First-principles data

When a gain peak (mostly the Ge-H stretch of GeH bonded to Ge and two Si) in the infrared difference spectrum (after less before, reacting groups only, field normal to the surface, 20 cm-1 line width) of the step PH3(g) → PH2* + H* (at the two atoms of one dimer (bare Ge and bare Ge)) on clean Si(001)-(2×1) surface (2.4 nm² cell) is calculated with r²SCAN+rVV10 (remark: not checked against measurements; this method's intensities are noisy on Si and Ge, and weak ones by twofold or more; the product may have lower forms), the increase in infrared intensity per cell (equivalent single line of the same height) is 19 km/mol.